Calculated properties

* PrYFe4 (F-43m): r²SCAN (remark: 4f moments left out) net spin moment 1.32 Bohr magnetons per atom
* Cs2CuO2 (Ibam): r²SCAN+rVV10 maximum on-site magnetic moment 0.58 μ_B, net magnetization 0.00 T, energy of the lowest non-ferromagnetic order relative to the ferromagnetic state -5.7 meV per magnetic atom